{"compound": "(001)Si/SiO2 structure", "system": "O atom (bonded to 2 Si at 1.63 to 1.65 Å with an angle of 135°; 3.3 Å from the defect's centre; 0.2 Å into the amorphous SiO2 from the interface) at a Si dangling bond (backed by three Si, a centre of the Pb family) (charge 0; spin moment 1 μB; 1.0 Å into the Si from the interface) in a stack", "method": "HSE", "remark": "one small model of the interface", "ground-state O partial charge from intrinsic atomic orbitals [e]": -0.89}
{"compound": "HfO2/SiO2 on Si(001)", "system": "O atom (bonded to 2 Si at 1.61 to 1.65 Å with an angle of 148°; 2.2 Å from the defect's centre; 1.1 Å into the amorphous SiO2 from the Si/SiO2 interface at the channel's upper face) at an O vacancy (charge 0; 0.1 Å into the amorphous SiO2 from the Si/SiO2 interface at the channel's upper face) in a stack", "method": "HSE", "remark": "one small model of the interface", "ground-state O partial charge from intrinsic atomic orbitals [e]": -0.90}
{"compound": "SiO2/4H-SiC(1-100)", "system": "O atom (bonded to 2 Si at 1.63 to 1.64 Å with an angle of 157°; 2.2 Å from the defect's centre; 3.5 Å into the amorphous SiO2 from the interface) at an O vacancy (charge 0; 2.6 Å into the amorphous SiO2 from the interface) in a stack", "method": "HSE", "remark": "one small model of the interface", "ground-state O partial charge from intrinsic atomic orbitals [e]": -0.92}
{"compound": "amorphous HfO2 on amorphous Al2O3", "system": "O atom (bonded to 4 Hf at 2.02 to 2.80 Å; 6.0 Å from the defect's centre; 5.5 Å into the amorphous HfO2 from the interface) at an O vacancy (charge -2; 0.5 Å into the amorphous HfO2 from the interface) in a stack", "method": "HSE", "remark": "one small model of the interface; includes a wider rearrangement of the stack", "ground-state O partial charge from intrinsic atomic orbitals [e]": -0.77}
{"compound": "a-HfO2-coated WSe2 monolayer", "system": "O atom (bonded to 2 Hf at 1.96 to 2.00 Å with an angle of 107°; 3.9 Å from the defect's centre; 0.8 Å into the amorphous HfO2 from the interface) at a Se vacancy with added 2 H (charge 0; 2.0 Å into the monolayer WSe2 from the interface) in a stack", "method": "HSE06 on HSE06+D3(BJ) geometries", "remark": "one small model of the interface", "ground-state O partial charge from intrinsic atomic orbitals [e]": -0.77}